| Compound | Space group | Case | Theory | Result |
|---|---|---|---|---|
| silver aluminate (AgAlO$_2$) | I$\bar{4}$2d | (110)-oriented surface, 7.0 Å thick | r2SCAN+D3(BJ) | CBM depth below vacuum 4.21 eV |
| AlZnCu$_2$Te$_4$ | I$\bar{4}$2m | neutral aluminum-on-copper antisite (AlCu), periodic cell with 32 atoms | r²SCAN | avg. 1NN radial relaxation around the defect (+ outward, − inward) 0.070 Å; maximum host-atom displacement 0.084 Å |